Simulation summary

r2SCAN gives the sodium monogermanide(310) surface (space group I41/a) a work function φ of 2.72 eV.

r2SCAN gives the Nb3ReOs(0001) surface (space group R-3m) a work function φ of 3.35 eV.

r2SCAN gives the Hf2TaC3(131) surface (space group C2/m) a work function φ of 3.49 eV.

r2SCAN predicts that the Ge23RuN32(100) surface (space group P-43m) has a work function φ of 5.72 eV.

r2SCAN+rVV10 gives the (111) surface of CsCl-type LuPd (space group Pm-3m) a work function φ of 3.39 eV.

r2SCAN gives the Zr5Si3C(10-12) surface (space group P63/mcm) a work function φ of 3.99 eV.

r2SCAN gives the ordered In0.2Al0.8(0001) surface (space group P-3) a work function φ of 4.00 eV.

r2SCAN predicts that the (051) surface of Fe3Al2 (space group Pmmm) has a work function φ of 4.67 eV.

r2SCAN gives the (11-1) surface of Ni13Pd2 (space group P-1) a work function φ of 4.37 eV.

r2SCAN predicts that the TaPtAl(110) surface (space group F-43m) has a work function φ of 4.38 eV.

r2SCAN predicts that the (101) surface of FeCoGe2 (space group P21) has a work function φ of 4.82 eV.

r2SCAN gives the Ru2NbSn(102) surface (space group I4/mmm) a work function φ of 4.05 eV.

r2SCAN gives the TaMo5HTe8(100) surface (space group P-1) a work function φ of 4.95 eV.

r2SCAN predicts that the Nb10Ge7(11-20) surface (space group P-31m) has a work function φ of 4.56 eV.

r2SCAN predicts that the MnFe4Ga(010) surface (space group P-1) has a work function φ of 4.08 eV.

r2SCAN gives the (0001) surface of Y2Ru3Ir (space group R-3m) a work function φ of 2.82 eV.

r2SCAN gives the Mo3In(211) surface (space group Pm-3n) a work function φ of 4.29 eV.

r2SCAN gives the Zr2TiN(011) surface (space group Immm) a work function φ of 3.62 eV.

PBEsol predicts that the VNi2Be(10-13) surface (space group P63/mmc) (no spin) has a work function φ of 4.63 eV.

r2SCAN+rVV10 gives the SnTa2SeS4(001) surface (space group P-1) a work function φ of 5.98 eV.

r2SCAN gives the Hf3Ge(100) surface (space group I-4) a work function φ of 3.68 eV.

r2SCAN+D4 predicts that the (001) surface of LaSbTe (space group P4/nmm) has a work function φ of 5.42 eV.

r2SCAN+rVV10 predicts that the HfZr2N3(110) surface (space group I4/mmm) has a work function φ of 2.25 eV.

r2SCAN predicts that the (010) surface of La2Hg5Ga3 (space group Cmmm) has a work function φ of 3.55 eV.